DFT results

Calculations on orthorhombic Li3Ti3Ir3Sn2Si (Imm2) with RPA@r2SCAN yield a LiTiIrSn–LiTiIrSi mixing energy (F-43m endmembers as reference) of 6.166 meV atom⁻¹.